Simulation summary

hafnium diselenide (HfSe2) (space group P21/c) | PBE+D3(BJ) | minimum nearest-neighbour distance for Hf: 2.633 Å